DFT results

formula  symmetry  theory  result
MnGa2F6  C2/c  r2SCAN+U  electron effective mass for density of states calculations 1.4 mₑ; 300 K effective density of conduction-band states NC 4e+19 per cm³; CB1–CB2 separation within the CBM spin channel 0.00 eV; hole mass 19 mₑ; mdh* 20 mₑ; effective valence band density of states (300 K) 2.3e+21 per cm³
Na2Mg3(SO4)3(OH)2·4H2O  Cmc21  r²SCAN  shear modulus G 17.4 GPa; elastic modulus 38.7 GPa; Poisson coefficient 0.11; theoretical density 2.34 g/cc; bulk modulus (K) 10.4 GPa; elastic anisotropy (universal index) 3.8
CuPd5Sc6  Immm  r²SCAN  minimum Sc–Cu interatomic distance 2.83 angstrom; minimum Sc–Pd interatomic distance 2.83 angstrom
Y5AlBi2  Pnma  r2SCAN+rVV10  Y 4d projected DOS at the Fermi level (states/eV per Y atom) 0.63; Al 3p projected DOS at the Fermi level (states/eV per Al atom) 0.20; Bi 6s projected DOS at the Fermi level (states/eV per Bi atom) 0.004; Bi 6p projected DOS at the Fermi level (states/eV per Bi atom) 0.047